DFT results

r²SCAN+rVV10 gives Sc2InGaS6 [Cm] an effective mass of electrons of 0.83 m0.